Crystal, Space group, Case, Theory, Nearest-neighbor Ag-Se distance (charge state +1) [Å]
MgZn3Se4, P-43m, "Ag_{i} center, alloy with an ordered atomic arrangement", DD-RSH-CAM, 2.61